Simulation summary

1. polar orthorhombic (Pca21) Hf0.5Zr0.5O2, (111) film at -3% biaxial strain, one quasi-random Hf16Zr16O64 cell, uniform polarization reversal with the polar and spacer layers swapping roles: GGA-PBEsol (remark: the same calculation in r2SCAN+rVV10 missed its lab check; real films switch at far lower fields) intrinsic E_c from the steepest slope of the path (forward) 12.2 MV/cm, backward intrinsic coercive field (maximum-slope estimate from the switching path) 12.2 MV/cm
2. Dy-doped wurtzite AlN with Dy on 16.7% of cation sites, stress-free, single Al40Dy8N48 special quasirandom structure, collective polarization reversal through the hexagonal-BN-like intermediate: r²SCAN (remark: the same calculation in r2SCAN+rVV10 missed its lab check; real films switch at far lower fields) intrinsic E_c from the steepest slope of the path (forward) 29.7 MV/cm, backward intrinsic coercive field (maximum-slope estimate from the switching path) 29.0 MV/cm